DFT results

LiCu2VS3Se (Cm)
functional: DFT (r2SCAN)
cell volume per atom: 21.9 Å³ per atom